Calculated properties

* Pnma YScO3(001) on Im-3m Nb(110): r2SCAN+rVV10 (remark: carriers leaked into the film; this method missed its lab check) film's out-of-plane static permittivity 23.8